Calculations on a full inhibitor layer of (dimethylamino)dimethyl(octyl)silane (bound by SiMe2(nOct)(NMe2) + H* → SiC10H23* + C2H7N) on amorphous HfO2 with 6.7 OH/nm² (1.19 nm² supercell, coverage of 2.5 molecules/nm²) with r2SCAN+rVV10 (remark: this method missed its lab check on layers' densities and losses; one patch of a glass that a learned potential made; sensitive to the site; this layer may not form) yield an average reaction energy per molecule of -1.21 eV.